{"compound": "hexagonal HfCoGa", "space_group": "P-62m", "system": "(11-21) surface", "method": "r2SCAN", "adsorption energy of the undissociated N2 molecule with the r²SCAN meta-GGA [eV]": -1.47}
{"compound": "MgHgIn4Se8", "space_group": "F-43m", "method": "r2SCAN+rVV10", "mass density [g/cm^3]": 5.98, "formation energy ΔEcp relative to the most competing phases [meV per atom]": 8, "cohesive energy (E_coh) [eV per atom]": 3.22}
{"compound": "monoclinic ordered Mg0.5Zn0.5O", "space_group": "Cm", "method": "r2SCAN", "formation energy per atom [eV per atom]": -2.3}
{"compound": "tetragonal Be4HfO6", "space_group": "I-42m", "method": "r2SCAN", "cell volume per atom [Å^3/atom]": 8}
{"compound": "orthorhombic Ca3Cd2Ga9", "space_group": "Immm", "method": "r2SCAN", "mass density [g/cm^3]": 5.66, "formation energy ΔEcp relative to the most competing phases [meV per atom]": 37, "cohesive energy (E_coh) [eV per atom]": 2.81, "Fermi-level density of states [per eV per atom]": 0.32}
{"compound": "orthorhombic Rb2Ba4Sr2Ti7O20Cl2", "space_group": "Fmm2", "method": "HSE06", "calculated minimum direct energy gap [eV]": 4.16}
{"compound": "cubic UCo15Ga16", "space_group": "Fm-3m", "system": "(100) surface", "method": "r2SCAN", "γ_surf [J/m^2]": 1.4}
{"compound": "tetragonal Ba2Gd2O5", "space_group": "P4mm", "method": "r2SCAN+rVV10", "mass density [g/cm^3]": 6.64, "formation energy ΔEcp relative to the most competing phases [meV per atom]": 119, "cohesive energy (E_coh) [eV per atom]": 6.30}
{"compound": "rhombohedral CsTi3Bi4", "space_group": "R-3m", "method": "r2SCAN+rVV10", "calculated band gap [eV]": 0.0}
{"compound": "KNb2O5", "space_group": "Cmcm", "method": "r2SCAN", "remark": "the magnetic order is undecided", "largest site-resolved magnetic moment [μB]": 0.41, "spontaneous magnetization [T]": 0.09, "Fermi-level spin polarization magnitude [%]": 68, "energy gain of the FM state over the most stable alternative spin configuration [meV per magnetic atom]": 0.0}
{"compound": "HoAl3", "space_group": "R-3m", "system": "(02-27) surface", "method": "r2SCAN", "WF [eV]": 4.1}
{"compound": "zinc orthosilicate-II", "method": "HSEsol", "calculated minimum direct energy gap [eV]": 4.80, "mass density [g/cm^3]": 4.76, "lab value": "Zn2SiO4 (willemite, R-3): band gap = 5.4 eV, density = 3.9 g/cm³"}